DFT results

r2SCAN+SOC run on ThTl3 (Pm-3m), (111) surface plane, 8.2 Å slab (remark: doubtful: it includes the strain energy of another functional's geometry) finished: surface energy = 0.77 J/m2